Simulation summary

formula & symmetry & case & functional & remark & result \\
\hline
amorphous In-Ga oxide (In:Ga = 1:2) & - & Ga atom (bonded to 5 O; 3.93 Å from the defect) at an O vacancy holding one H (charge -1; as H on metal; the missing O was bonded to 1 In and 2 Ga; nearest metals Ga at 1.6 Å, In at 1.7 Å, Ga at 2.1 Å, Ga at 3.2 Å and Ga at 3.8 Å) & r²SCAN & not checked against measurements; a learned potential made the glass; metals trap two of the electrons, and in HSE06 such forms are almost never as stable as charge +1; without the cell's charged background, about 0.2 eV higher per unit of positive charge; with the core hole its sign may differ & Ga 1s XPS binding energy shift (initial-state approximation) referenced to the mean of all Ga sites in the defect-free film -0.20 eV; initial-state Ga 1s core-level binding energy shift relative to the same atom in the defect-free structure -0.15 eV \\
RhAl & Pm-3m & Li migration by the vacancy mechanism, on Rh's site, paired with a vacancy of Rh, rich limits set by the pure elements or spontaneous vacancies, ignoring other compounds & optB86b-vdW on r²SCAN geometries & the same calculation in r2SCAN missed its lab check; an upper bound; diffusion in real samples may be far faster & Rh-rich activation energy for diffusion via equilibrium vacancies 5.00 eV; Al-rich activation energy for diffusion via equilibrium vacancies 3.27 eV \\
bixbyite In2O3 & Ia-3 & C on O's site, charge +3, spin 1/2, about C1 symmetry, nucleus: In with 6 O at 2.13 to 2.20 Å, 6.4 Å from the atom with the most spin & DD-PBE0 on HSE06 geometries & this charge is never the stable one & e²Qq/h of ¹¹⁵In -117 MHz; spin density integrated over the atom's Voronoi cell 0.004 electrons \\
wurtzite-type Al0.75Sc0.25N doped with beryllium on 2.08% of the cation sites and oxygen on 2.08% of the anion sites & - & 0 GPa, Al35Sc12BeN47O quasirandom supercell, single configuration & HSE06 on r²SCAN+rVV10 geometries & this method missed its lab check & calculated band-gap energy (counting any defect levels) 4.80 eV \\
the gas-phase protolysis BBr2OCH3 + CH3OH → BBr(OCH3)2 + HBr & - & - & CCSD(T)//ωB97X-D3(BJ) & the same calculation in ωB97M-V missed its lab check on activation energies; its basis overbinds saddles with such heavy atoms, so the barrier is probably too low & activation enthalpy ΔH‡ at 298 K for the singlet pathway from isolated reactants 5.5 kJ mol⁻¹ \\
diamond cubic Si & Fd-3m & Pt on Si's site next to S on Si's site, charge -2, C1 symmetry, local vibrational mode: the 2nd highest of 2, mostly of atoms other than the defect's S & r²SCAN & less sure, as it changed much in a smaller cell & harmonic frequency ω 527 cm⁻¹; harmonic vibrational wavenumber after ³²S → ³⁴S isotopic substitution at the S atom of the defect 526 cm⁻¹ \\
free-standing Hf0.5Zr0.5O2 slab (parent phase: tetragonal P42/nmc, orientation: (101), cation layers: 6) & - & indexed on a 3.6 × 3.6 × 5.2 Å cell, Hf and Zr in alternate planes, with 2 H2O taken up on each face, doped with 1 La for Hf and 1 interstitial H per 45 Å² cell, dopants in the outermost cation layer at the face with the higher vacuum level before doping & PBEsol on r²SCAN+rVV10 geometries & not checked against measurements; sensitive to the arrangement of H & vacuum-level step of the doped film minus that of the undoped film (each as the originally higher-level face minus the other) -0.82 eV \\
initially bare amorphous HfO2, then modified (added HBr: 5.0 per nm²) & - & recoil ejection of H2O from the surface, kick along the outward normal to the group H2O as a whole, which has 1 O-Hf bond to the surface and whose O lies 3.60 Å below the highest atom, 1.19 nm² cell at 0 K & PBEsol on r²SCAN geometries & not checked against measurements; a learned potential made the glass & neutral H2O removal energy at frozen geometry 1.54 eV \\
calcium interstitial in amorphous Al3O3N & - & charge state +2, averaged over cells & r²SCAN & a learned potential made the glass & Bader charge of Ca at the migration saddle point 1.48 e; total magnetization at the diffusion saddle point 0.0 Bohr magnetons; NN distance of Ca (migration transition state, TS) 2.14 angstrom; glass strain energy at the top of the migration barrier 3.12 eV \\
monoclinic gallium oxide & - & sulfur–vacancy complex (S_O–v_Ga), 4 O around the Ga site (mean 1.84 Å) and 3 Ga around the O site (mean 1.87 Å), M = 0 μ_B for charge +3, 1 μ_B for charge +2 & HISS & it has rearranged away from the named sites; the same atoms are lower as another defect; one charge is never the lowest (negative U); from an extrapolated curve; such barriers missed their lab check, and real ones can be far lower & classical barrier for electron capture at charge state +3 (configuration-coordinate diagram) 0.05 eV; electron capture barrier from Marcus theory (initial charge state +3) 0.04 eV \\
gaseous WCp(CO)2 & - & name: dicarbonyl(cyclopentadienyl)tungsten & PBE0-D3(BJ)//ωB97X-D3(BJ) & a ground state's spin is unsure & adiabatic electron affinity 1.65 eV \\
bare Si0.5Ge0.5(100), with buckled dimers (p(2×2)) & - & etch step (*Ge)2(*SiF)GeF → (*Ge)2GeF2 + *Si (F moving from its neighbour; once the site has reacted with 1 F2), 1.22 nm² cell & r²SCAN+rVV10 & one random arrangement of the alloy & newly formed Ge–F bond distance in the product state 1.83 angstrom \\
substitutional Cl on the O site in amorphous Ga-Zn-O (Ga:Zn = 1:5) & - & - & HSE & a learned potential made the glass; not checked against measurements & site-to-site standard deviation of the oxygen vacancy filling energy (from ½Cl2, charge +2 → +1, EF at the conduction band minimum) 0.72 eV \\
a-GaZnO (Ga:Zn = 1:2) & - & Ga atom (neighbours O at 1.82, 1.83 and 1.86 Å; nearest metal Zn at 2.98 Å; 1.74 Å from the defect) with the most spin in its sphere at an O vacancy (charge +1; the missing O was bonded to 3 Ga and 1 Zn; nearest metals Ga at 1.7 Å, Ga at 1.9 Å, Ga at 2.3 Å, Zn at 2.4 Å and Ga at 3.1 Å) & HSE06 on r²SCAN geometries & not checked against measurements; a learned potential made the glass; this method's Ga and In couplings were 30 to 70% too small in two measured radicals; the isotropic part lacks core polarization; this form is never the stable one in HSE06 & Fermi contact term of the ⁶⁹Ga nucleus 799 MHz; principal hyperfine parameter Aii(⁶⁹Ga), smallest by absolute value 742 MHz; ⁶⁹Ga HFC tensor principal value of intermediate magnitude 745 MHz; ⁶⁹Ga hyperfine tensor eigenvalue of greatest magnitude 910 MHz \\
amorphous 2:1:3 indium-gallium-zinc oxide & - & O atom (neighbours Ga at 1.89 Å (which has 4 O), Zn at 2.07 Å (5 O), Zn at 2.09 Å (4 O), In at 2.20 Å (6 O)), defect-free, melt-quenched sample 5, broadened by 1 eV, energy scale aligned to the experimental peak of ZnO & r²SCAN with a full core hole & such values missed their lab check; a learned potential made the glass & O K-edge absorption onset at a cross section of 0.25 Mb 532.41 eV; centre of gravity of the oxygen K-edge X-ray absorption spectrum over 528–548 eV 538.63 eV; O K-edge XAS peak position (1st of 2 peaks) 534.2 eV; photon energy of O K-edge absorption peak 2 of 2 537.6 eV \\
monoclinic zirconia & - & carbon–nitrogen complex (C_O–N_O), charge +1, at a 3-fold site of O, C1 symmetry, atom: the defect's C, with 1 N and 4 Zr as neighbours & r²SCAN & - & on-site force constant along the stiffest axis (all other atoms fixed) 59.0 eV/Å²; self-force constant along the middle principal axis with the rest of the lattice frozen 9.88 eV/Å²; minimum principal value of the onsite force-constant tensor Φii (all other atoms clamped) 8.29 eV/Å² \\
β-Si3N4(0001) functionalized with NH2 at 6.0/nm² and NH at 6.0/nm² & - & band of the N-N stretch of NH2 bonded to N (one mode per cell) at the reacting site after the step N-MoF5* + N2H4 → N-MoF4(NHNH2)* + HF (earlier: MoF6 binds at N-H and loses F as HF; one surface proton had also moved), cell area 1.5 nm² & r²SCAN+rVV10 & not checked against measurements; the product may have lower forms & IR band intensity per simulation cell (electric field along the surface normal) 2.0 km/mol \\
CuAu-type In0.5Ga0.5As & - & sulfur–vacancy complex (S_As–v_As), In and Ga in alternate (001) planes (the real alloy is mostly random), charge 0, atom: As with 2 Ga at 2.43 to 2.47 Å and 2 In at 2.62 to 2.63 Å, 4.1 Å from the defect & HSE06 ΔSCF on r²SCAN geometries & such values missed their lab check; one k-point can split like atoms by about 0.3 eV & As 3d BE shift vs. pristine crystal -0.33 eV \\
a-InGaO (In:Ga = 2:1) & - & O atom (bonded to 2 In and 1 Ga; 3.32 Å from the defect) at interstitial H (charge -1; as H on metal; nearest metals In at 1.8 Å, In at 2.3 Å, Ga at 2.5 Å, In at 3.2 Å and Ga at 3.5 Å) & LAK on r²SCAN geometries & such values missed their lab check; a learned potential made the glass; usually not the lowest form at this charge & nuclear quadrupole coupling constant C_Q of ¹⁷O 5.05 MHz \\
Cu(100) surface carrying 7.9 adsorbed fluorine atoms per nm², with no termination before adsorption & - & 1.01 nm² surface cell & r²SCAN+rVV10 & this method missed its lab check on level shifts & electron work function 6.81 eV; work function change upon surface modification 2.21 eV \\
gaseous GaH3(PMe3) & - & name: trihydrido(trimethylphosphine)gallium & binary-encounter-Bethe (BEB) theory on G0W0 levels//ωB97X-D3(BJ) & not checked against measurements & electron-impact ionization rate constant (Maxwellian EEDF, Te = 2 eV) 5.4e-16 m³/s; electron-impact ionization rate constant (Maxwellian EEDF, Te = 3 eV) 4.1e-15 m³/s; electron-impact ionization rate constant (Maxwellian EEDF, Te = 5 eV) 2.6e-14 m³/s; electron-impact ionization rate constant (Maxwellian EEDF, Te = 10 eV) 1.3e-13 m³/s \\
AlN(10-10), with one OH on each top Al and one H on each top N & - & band of the Al-O stretch of OH bonded to Al and Mo (one mode per cell) at the reacting site after the step O-H* + MoO2Cl2 → O-MoO2Cl* + HCl, 0.9 nm² cell & rev-vdW-DF2 & the product may have lower forms & average interatomic distance in the bonds that stretch 1.765 angstrom \\
theta-Al2O3 & C2/m & Hf on Al's site next to a vacancy of Al, charge 0, spin 1, on the Al site with 4 O at a mean 1.77 Å and the Al site with 4 O at a mean 1.77 Å, about Cs symmetry, nucleus: O with 3 Al at 1.77 to 1.89 Å, 2.49 Å from the atom with the most spin, mean of 2 alike & HSE & the ground state is unsure & ¹⁷O isotropic hyperfine coupling constant -12.6 MHz; electron–nuclear dipolar coupling constant T for ¹⁷O (A∥ = A_iso + 2T) -8.54 MHz; e²qQ/h for ¹⁷O 1.91 MHz; quadrupole asymmetry parameter 0.57; spin density integrated over the atom's Voronoi cell 0.095 electrons; Ns↑ − Ns↓ in the atom's PAW sphere 0.004 electrons \\
trigonal ditantalum nitride (Ta2N) & P-31m & gallium on the nitrogen site (Ga_N), lowest-energy inequivalent site, rich limits bounded by the elemental phases or spontaneous vacancy formation, competing compounds not considered & RPBE on r²SCAN geometries & not checked against measurements & Ga impurity formation energy in the Ta-rich limit, referenced to bulk Ga 3.50 eV; Ga impurity formation energy in the N-rich limit, referenced to bulk Ga 5.85 eV \\
hexagonal La2O3 & P-3m1 & Fe on La's site, charge 0, spin 5/2, about C3v symmetry, nucleus: Fe with 4 O at 1.90 to 1.93 Å, part of the defect and with the most spin & HSE & transition-metal guests' couplings missed their lab check; the orbital term is left out, and may be large & smallest-magnitude eigenvalue of the iron-57 hyperfine A-tensor -16.1 MHz; ⁵⁷Fe hyperfine principal value of intermediate magnitude -16.1 MHz; largest-magnitude principal component of A(⁵⁷Fe) -16.1 MHz; ⁵⁷Fe Fermi contact hyperfine term due to core spin polarization -28.1 MHz \\
bare Ir(111) & - & band of the antisymmetric N-C stretch of CH3 bonded to N (mixed with the rock of CH3 bonded to N; the higher in wavenumber of 2 such; one mode per cell) at the reacting site before the step SiMe3* → SiMe2* + Me* (earlier: SiMe3(NMe2) dissociates at its bond to NMe2), 1.0 nm² cell & rev-vdW-DF2 & such values missed their lab check in r2SCAN+rVV10 & harmonic frequency ω 1104 cm⁻¹ \\
a free-standing (101) film of 6 cation layers cut from tetragonal (P42/nmc) ZrO2 & - & indexed on a 3.6 × 3.6 × 5.2 Å cell, bare, doped with 2 In for Zr and 1 O vacancy per 45 Å² cell, dopants in the outermost cation layer & r²SCAN on r²SCAN+rVV10 geometries & not checked against measurements & solution energy per In from bixbyite-type (C-type) In2O3, precipitating monoclinic ZrO2 0.095 eV per In; change in vacuum-level offset upon doping (face nearer the dopants minus far face) -0.09 eV \\
reaction AlH3(N(CH3)3)* → AlH2(N(CH3)3)* + H* on Al-terminated θ-CuAl2(001) precovered with 2.2 hfac per nm² & - & 1.83 nm² cell, hfac: hexafluoroacetylacetonate & RPBE//rev-vdW-DF2 & the surface itself rearranges; the layer rearranges into a lower form than its reference; the layer has a lower arrangement that the search missed; counts from the reactant's rearranged layer; the top may be too high, as its layer is in a higher form than the reactant's; the search may have missed a lower arrangement of the layer & forward barrier Ea,fwd, referenced to the adsorbed reactant 0.42 eV \\
a-InZnO (In:Zn = 1:5) & - & O atom (bonded to 2 In and 2 Zn; 3.57 Å from the defect) at interstitial H (charge +1; as a hydroxyl; nearest metals Zn at 2.3 Å, Zn at 2.4 Å, Zn at 2.8 Å, Zn at 2.8 Å and Zn at 2.8 Å) & LAK on r²SCAN geometries & such values missed their lab check; a learned potential made the glass & nuclear quadrupole coupling constant C_Q of ¹⁷O 1.76 MHz \\
bare Ge(100)-p(2×2), buckled-dimer reconstruction & - & reaction ZnEt* → Zn* + Et* (further dissociation; following ZnEt2 → ZnEt* + Et*; the grafted Zn is bonded to one Ge of the surface), 1.28 nm² surface cell & transition-state theory on RPBE//r²SCAN+rVV10 & not checked against measurements & base-10 logarithm of the barrier-crossing rate constant in s⁻¹ at 100 °C 1.1; base-10 logarithm of the barrier-crossing rate constant in s⁻¹ at 200 °C 3.4; base-10 logarithm of the barrier-crossing rate constant in s⁻¹ at 300 °C 4.9; base-10 logarithm of the barrier-crossing rate constant in s⁻¹ at 400 °C 6.0 \\
gaseous Si(SiH3)F3 & - & name: trifluoro(silyl)silane & binary-encounter-Bethe (BEB) theory on G0W0 levels//ωB97X-D3(BJ) & not checked against measurements & total electron-impact ionization cross section Q_ion(200 eV) 8.17 Å²; total electron-impact ionization cross section Q_ion(500 eV) 5.09 Å²; total electron-impact ionization cross section Q_ion(1000 eV) 3.16 Å² \\
alpha-quartz silica & - & tellurium on the oxygen site (Te_O), charge +1, spin 1/2, about C1 symmetry, nucleus: O with 2 Si at 1.63 Å, 3.11 Å from the atom with the most spin & HSE & - & p contribution to the site's PAW-sphere spin magnetisation 0.024 electrons \\